DFT results

At the HSE06 level, the (001) surface of SrMg2Rh (space group Cmcm) (4.0 Å film) (remark: doubtful: it includes the strain energy of another functional's geometry) shows a surface formation energy of 0.73 J/m².
According to r2SCAN+SOC, the (100) surface of HfPd5Cu2 (space group I4/mmm) (10.0 Å film) (remark: doubtful: it includes the strain energy of another functional's geometry) has a surface formation energy of 1.86 J/m².
At the HSEsol level, the Zn$_{3}$Ni$_{4}$Mn$_{2}$ (1 1 0) surface (space group C2/m) (9.9 Å thin film) (remark: doubtful: it includes the strain energy of another functional's geometry) shows a surface formation energy of 1.85 J/m².
At the HSE06 level, the (010) surface of Sc5ZrP6 (space group C2/m) (11.1 Å film) (remark: doubtful: it includes the strain energy of another functional's geometry) shows a surface formation energy of 1.62 J/m².
According to r²SCAN, the (10-10) surface of La3Rh2CuIn3 (space group P-62m) (6.5 Å film) has a surface formation energy of 1.07 J/m².
According to PBEsol, the GaInNAs (1 1 0) surface (space group Pmc2$_{1}$) (9.9 Å thin film) has a surface formation energy of 0.66 J/m².
According to LDA, the NiIr$_{2}$ (0 0 1) surface (space group Pnma) (15.8 Å thin film) (remark: doubtful: it includes the strain energy of another functional's geometry) has a surface formation energy of 2.90 J/m².
At the MACE-MPA-0 (machine-learned potential) level, the Ga$_{6}$Hf$_{10}$N (10-11) surface (space group P-31m) (8.7 Å thin film) shows a surface formation energy of 1.80 J/m².
At the MACE-MPA-0 (machine-learned potential) level, the (100) surface of LiAgSO4 (space group I-4) (5.1 Å film) shows a surface formation energy of 0.30 J/m².
At the vdW-DF level, the (10-10) surface of Ba3FeSb2O6 (space group P-3m1) (5.0 Å film) (remark: not the ground state; doubtful: it includes the strain energy of another functional's geometry) shows a surface formation energy of 0.60 J/m².
According to LDA, the BiGa$_{2}$SbO$_{8}$ (1 0 0) surface (space group Cmmm) (9.7 Å thin film) (remark: doubtful: it includes the strain energy of another functional's geometry) has a surface formation energy of 1.93 J/m².
At the HSE06 level, the GaCu$_{2}$La$_{2}$ (1 0 1) surface (space group P4/mbm) (5.2 Å thin film) (remark: doubtful: it includes the strain energy of another functional's geometry) shows a surface formation energy of 0.91 J/m².
According to MACE-MPA-0 (machine-learned potential), the SnTa$_{8}$ (1 1 0) surface (space group I4/mmm) (6.9 Å thin film) has a surface formation energy of 2.68 J/m².
According to PBEsol, the Ta$_{2}$Zr$_{3}$C$_{5}$ (1 0 0) surface (space group C2/m) (4.7 Å thin film) has a surface formation energy of 4.48 J/m².
According to PBEsol, the GaIn$_{2}$Mg$_{3}$ (0 1 0) surface (space group Cmmm) (13.6 Å thin film) has a surface formation energy of 0.69 J/m².
At the HSE03 level, the Ca$_{4}$Sr$_{8}$Ba (1 0 0) surface (space group I4/m) (14.8 Å thin film) (remark: doubtful: it includes the strain energy of another functional's geometry) shows a surface formation energy of 0.42 J/m².
According to optB88-vdW, the InCuAgHf (1 1 0) surface (space group F-43m) (6.9 Å thin film) (remark: doubtful: it includes the strain energy of another functional's geometry) has a surface formation energy of 1.31 J/m².
At the PBEsol level, the (10-10) surface of MgCuP (space group P63mc) (10.2 Å film) (remark: doubtful: the cells may differ in a second way, such as a distortion that only some of them made, so their differences needn't come from the stated change) shows a surface formation energy of 1.05 J/m².
According to PBEsol, the (11-20) surface of CdHg2Zn2S5 (space group R3m) (8.0 Å film) has a surface formation energy of 0.29 J/m².
At the PET-OMAD-S (machine-learned potential) level, the ZnMg$_{2}$N$_{2}$ (1 0 0) surface (space group I4/mmm) (7.8 Å thin film) shows a surface formation energy of 1.70 J/m².
According to r2SCAN+SOC, the (11-20) surface of HfZr2MoC4 (space group R3m) (6.5 Å film) (remark: doubtful: it includes the strain energy of another functional's geometry) has a surface formation energy of 3.08 J/m².
According to r²SCAN, the (1 0 0) face of lithium ozonide (LiO$_{3}$) (space group Imm2) (6.8 Å thin film) has a surface formation energy of 0.37 J/m².
According to HSE06, the AgAuMg$_{2}$ (1 1 0) surface (space group Fm-3m) (13.8 Å thin film) (remark: doubtful: it includes the strain energy of another functional's geometry) has a surface formation energy of 0.93 J/m².
According to LDA, the Os$_{2}$PuSi$_{2}$ (1 0 0) surface (space group I4/mmm) (4.1 Å thin film) has a surface formation energy of 2.53 J/m².